First-principles data

According to HSE06, triclinic ScIn5GaAl5TeS17 (P1) has a theoretical electronic band gap of 3.0 eV.